Crystal & System & Method & Remark & Electron affinity (EA) [eV] \\
\hline
PtTe2 & 2D form & DFT (PBE) & - & 4.04 \\
InS & 2D form, uniaxially strained in-plane by +1.6%, normal to a shortest lattice vector, remaining dimensions unchanged & DFT (PBE) & - & 4.74 \\
WTeSe & 2D form, strained +2.25% along both in-plane axes & DFT (PBEsol) & - & 3.77 \\
SbBiSe2Te & 2D form & MS2 & doubtful & 4.29 \\
WMoSe4 & 2D form, strained -0.5% along both in-plane axes & DFT (PBEsol) & - & 3.69 \\
Ga2SeS & 2D form & DFT (PBEsol) & doubtful & 3.83 \\
InSe & 2D form & DFT (PBEsol) & - & 4.63 \\
Sn2SSe & 2D form, +0.8% in-plane uniaxial strain perpendicular to the shortest lattice vector & HSE06@PBE & - & 3.21 \\
NbReS4 & sheet & DFT (PBE) & - & 4.49 \\
Sc4Se3Te3 & 2D form & hybrid DFT (HSE06) & - & 4.57 \\
In2SeS & 2D form & RPBE & doubtful & 4.23 \\
SnSSe & 2D form & rSCAN & doubtful & 5.42 \\
Sn5S9Se & 2D form & HSE06@PBE & doubtful & 4.96 \\
SnGeSb4Se8 & sheet & DFT (PBEsol) & - & 4.88 \\
In4Se3S & 2D form & DFT (r2SCAN) & doubtful & 4.33 \\
SnSe2 & 2D form, strained +2% along both in-plane axes & RPBE & - & 4.98 \\